Crystal & System & Method & Remark & E$_{seg}$ at the most favorable segregation site, relative to a substitutional site in bulk Si (negative if bound) [eV] \\
\hline
As substituting for Si at the Σ3 (111)[1-10] symmetric tilt grain boundary in diamond-cubic Si & charge state q = +1, one solute per 1.16 nm² of boundary & DD-PBE0 & not checked against measurements; no finite-size charge correction & -0.02 \\